Calculated properties

## Ta6NbC7 (space group Immm)
PET-OMAD-S (machine-learned potential) results
formation energy: -0.7 eV/atom

## Co1 Mn2 Ni1 (space group Pmmm, #47)
PET-OMat-S (machine-learned potential) results
remark: not the ground state
formation energy: 0.0 eV/atom

## As1 Ga1 La1 (space group I-4m2, #119)
PBE+D3(BJ) results
formation energy: -0.9 eV/atom

## ordered Ge0.5Si0.5O2 (space group I-4m2, #119)
r2SCAN meta-GGA results
remark: doubtful: it includes the strain energy of another functional's geometry
formation energy: -2.3 eV/atom